Calculated properties

With r2SCAN+U+rVV10, we obtain for CrCu3Fe3O15Sc5 (P31m, No. 157) a shear modulus of 51 GPa and a Young's modulus of 138 GPa.
Calculations on Cu4IrMn3 (R-3m, No. 166) with DFT-r2SCAN yield a volume of 12.9 Å³ per atom.